Calculations on MgZr11Si8 (space group P4/m, No. 83) with optB88-vdW yield a N(E) within ~0.4 eV of EF of 0.615 states/eV per atom.